We ran r²SCAN+U on LiMoSb2O8 (Cmmm) and found that its electron density of states mass is 0.82 m_e, its effective density of conduction states at 300 K is 1.9e+19 per cm³, its distance to the next conduction band of its spin is 0.48 eV, its hole mass is 5.1 m_e, its hole density of states mass is 7.1 m_e and its effective density of valence states at 300 K is 4.7e+20 per cm³.
When CrB-type HfAl is calculated with r2SCAN meta-GGA, the mean interband ε2 from 800 to 2500 nm is 22.
When Tl2SnCl4F2 (C2/m) is calculated with r²SCAN+rVV10, the energy above hull is 19 meV/atom, the cohesive energy is 3.37 eV/atom, the density is 5.38 g/cm³ and the formation energy with spin-orbit coupling is -1.639 eV/atom.
When La8Co2Ni (Cm) is calculated with r2SCAN meta-GGA, the volume is 29.9 Å³/atom.
We ran r2SCAN meta-GGA on Zr3Zn (P4/mmm) and found that its elastic constant (C11) is 147 GPa, its elastic constant (C12) is 63.9 GPa, its elastic constant (C13) is 89.4 GPa, its elastic constant (C33) is 117 GPa, its elastic constant (C44) is 71.8 GPa and its elastic constant (C66) is 36.1 GPa.
We ran r2SCAN meta-GGA on SrS2O7 (P-1) and found that its elastic constant (C11) is 32.7 GPa, its elastic constant (C12) is 18.1 GPa, its elastic constant (C13) is 20.3 GPa, its elastic constant (C22) is 23.6 GPa, its elastic constant (C23) is 20.0 GPa and its elastic constant (C33) is 30.5 GPa.
We ran HSE06 hybrid DFT on Bi6CoO8(SO4)2 (C2) and found that its computed band gap is 3.51 eV.
We ran r2SCAN meta-GGA on SrZn5 (P6/mmm) and found that its reflectance (450 nm) is 67 %, its reflectance (550 nm) is 65 %, its reflectance (633 nm) is 61 % and its reflectance (650 nm) is 61 %.
We ran r2SCAN meta-GGA on Nb4Mo2Ga3C3 (C2/c) and found that its states at the Fermi level is 0.45 per eV per atom.
When Mn2Si (P-62m) is calculated with r2SCAN meta-GGA, the unscreened plasma energy of free electrons is 3.29 eV, the least unscreened plasma energy over polarisations is 2.71 eV, the lowest plasmon is 19.56 eV, the plasmonic quality −ε1/ε2 at 633 nm is 0.01, the sunlight absorbed by an opaque piece is 44 % and the daylight through a 10 nm film is 24 %.
When Ti6NbSb (Amm2) is calculated with r2SCAN meta-GGA, the electrons per atom (filled shells, Ti 3d) is 2.9, the band centre from the Fermi level (filled shells, Ti 3d) is -1.21 eV, the electrons per atom (filled shells, Nb 4d) is 4.6, the band centre from the Fermi level (filled shells, Nb 4d) is -1.40 eV, the electrons per atom (filled shells, Sb 5s) is 1.5 and the band centre from the Fermi level (filled shells, Sb 5s) is -10.59 eV.
We ran r2SCAN meta-GGA on ScZr11 (P6/mmm) and found that its electrons per atom (filled shells, Sc 3d) is 1.7, its band centre from the Fermi level (filled shells, Sc 3d) is -0.96 eV, its electrons per atom (filled shells, Zr 4d) is 3.1 and its band centre from the Fermi level (filled shells, Zr 4d) is -1.43 eV.